We ran r2SCAN on an O atom (bonded to 1 In and 2 Zn; 2.84 Å from the defect) at an O vacancy holding one H (charge -1; as H on metal; the missing O was bonded to 1 Ga and 2 Zn; nearest metals Ga at 1.8 Å, Zn at 2.3 Å, Zn at 2.7 Å, In at 3.1 Å and Ga at 3.8 Å) in underdense amorphous InGaZnO4 of density 4.75 g/cm³ (remark: such values missed their lab check; a learned potential made the glass; metals trap two of the electrons, and in HSE06 such forms are almost never as stable as charge +1) and found that its ¹⁷O quadrupole coupling C_Q (eQV_zz/h) is 5.42 MHz and its EFG tensor asymmetry is 0.36.
When an O atom (bonded to 3 In and 1 Ga; 3.52 Å from the defect) at an O vacancy (charge +2; the missing O was bonded to 3 In and 1 Zn; nearest metals In at 2.1 Å, In at 2.2 Å, Zn at 2.4 Å, In at 2.8 Å and Zn at 3.5 Å) in a-InGaZnO (In:Ga:Zn = 1:1:2) is calculated with HSE06 on r2SCAN geometries (remark: such values missed their lab check; a learned potential made the glass; includes a lasting rearrangement of the glass), the ¹⁷O quadrupole coupling C_Q (eQV_zz/h) is 1.77 MHz.
When an O atom (bonded to 2 In and 2 Zn; 3.76 Å from the defect) at interstitial H (charge -1; as a hydroxyl; nearest metals Ga at 2.4 Å, In at 2.7 Å, In at 2.9 Å, Zn at 2.9 Å and In at 3.1 Å) in amorphous In-Ga-Zn oxide (In:Ga:Zn = 2:1:1) is calculated with LAK on r2SCAN geometries (remark: such values missed their lab check; a learned potential made the glass; the structure isn't a minimum in HSE06; it may ionize in a larger cell; metals trap two of the electrons, and in HSE06 such forms are almost never as stable as charge +1; includes a lasting rearrangement of the glass), the ¹⁷O quadrupole coupling C_Q (eQV_zz/h) is 1.81 MHz.
When an O atom (of a hydroxyl; neighbours Zn at 1.92 Å (which has 4 O), In at 2.06 Å (5 O); H at 0.991 Å; 0.99 Å from the defect) at interstitial H (charge -1; as a hydroxyl; nearest metals Zn at 2.4 Å, Ga at 2.5 Å, In at 2.5 Å, In at 3.0 Å and Ga at 3.2 Å) in amorphous In-Ga-Zn oxide (In:Ga:Zn = 2:2:1) is calculated with r2SCAN (remark: such values missed their lab check; a learned potential made the glass; it may ionize in a larger cell; metals trap two of the electrons, and in HSE06 such forms are almost never as stable as charge +1), the ¹⁷O quadrupole coupling C_Q (eQV_zz/h) is 4.82 MHz and the EFG tensor asymmetry is 0.73.
We ran r2SCAN with semicore states on an O atom (bonded to 4 In at 2.16 to 2.30 Å) in amorphous In2O3 (defect-free, quenched sample 1) (remark: such values missed their lab check; a learned potential made the glass; the sign means little, as η is near 1) and found that its ¹⁷O quadrupole coupling C_Q (eQV_zz/h) is 1.41 MHz.
We ran LAK on r2SCAN geometries on an O atom (bonded to 1 In and 3 Zn at 1.99 to 2.04 Å) in a-InGaZnO (In:Ga:Zn = 4:2:3) (defect-free, quenched sample 4) (remark: such values missed their lab check; a learned potential made the glass) and found that its ¹⁷O quadrupole coupling C_Q (eQV_zz/h) is -3.57 MHz.
When an O atom (bonded to 2 Ga; 2.78 Å from the defect) at an O vacancy holding one H (charge +1; as H on metal; the missing O was bonded to 3 Ga; nearest metals Ga at 1.9 Å, Ga at 2.4 Å, Ga at 2.6 Å, Ga at 3.0 Å and Zn at 3.3 Å) in amorphous Ga-Zn oxide (Ga:Zn = 2:1) is calculated with LAK on r2SCAN geometries (remark: such values missed their lab check; a learned potential made the glass; includes a lasting rearrangement of the glass), the ¹⁷O quadrupole coupling C_Q (eQV_zz/h) is -5.02 MHz.
We ran r2SCAN on an O atom (bonded to 2 In and 1 Zn at 1.87 to 2.11 Å) in a-InGaZnO (In:Ga:Zn = 3:1:1) (defect-free, quenched sample 3) (remark: such values missed their lab check; a learned potential made the glass) and found that its ¹⁷O quadrupole coupling C_Q (eQV_zz/h) is 5.25 MHz and its EFG tensor asymmetry is 0.07.
We ran LAK on r2SCAN geometries on an O atom (bonded to 3 Ga; 2.56 Å from the defect) at an O vacancy (charge 0; the missing O was bonded to 3 Ga; nearest metals Ga at 1.5 Å, Ga at 1.7 Å, Ga at 2.0 Å, Ga at 2.8 Å and Ga at 3.1 Å) in amorphous Ga2O3 (remark: such values missed their lab check; a learned potential made the glass) and found that its ¹⁷O quadrupole coupling C_Q (eQV_zz/h) is 6.46 MHz.
When an O atom (bonded to 2 In and 1 Ga at 1.82 to 2.17 Å) in amorphous In-Ga-Zn oxide (In:Ga:Zn = 4:1:1) (defect-free, quenched sample 3) is calculated with r2SCAN (remark: such values missed their lab check; a learned potential made the glass), the ¹⁷O quadrupole coupling C_Q (eQV_zz/h) is 5.20 MHz and the EFG tensor asymmetry is 0.36.
When an O atom (bonded to 2 In and 1 Ga at 1.83 to 2.11 Å) (the lower in coupling of 2 such) in amorphous In-Ga oxide (In:Ga = 3:1) (defect-free, quenched sample 2) is calculated with HSE06 on r2SCAN geometries (remark: such values missed their lab check; a learned potential made the glass), the ¹⁷O quadrupole coupling C_Q (eQV_zz/h) is 5.48 MHz.
When an O atom (bonded to 2 Ga and 1 Zn; 3.95 Å from the defect) at interstitial H (charge -1; as H on metal; nearest metals Ga at 1.6 Å, Zn at 1.7 Å, Ga at 2.5 Å, Ga at 3.0 Å and In at 3.0 Å) in a-InGaZnO (In:Ga:Zn = 2:3:1) is calculated with r2SCAN (remark: such values missed their lab check; a learned potential made the glass; usually not the lowest form at this charge; includes a lasting rearrangement of the glass), the ¹⁷O quadrupole coupling C_Q (eQV_zz/h) is 5.60 MHz and the EFG tensor asymmetry is 0.57.
When an O atom (bonded to 3 Ga at 1.83 to 1.93 Å) in amorphous Ga-Zn-O with Ga:Zn = 5:1 (defect-free, quenched sample 1) is calculated with r2SCAN with semicore states (remark: such values missed their lab check; a learned potential made the glass), the ¹⁷O quadrupole coupling C_Q (eQV_zz/h) is 6.94 MHz.